[rev-vdW-DF2] MoHfSeTe3 (P3m1), +2% (0001) biaxial strain: ε_⊥ (normal to the (0001) plane) = -1.476 %
[DFT-r2SCAN] CdZnO2 (P3m1), +4.5% biaxial strain in the (0001) plane: ε_⊥ (normal to the (0001) plane) = -5.277 %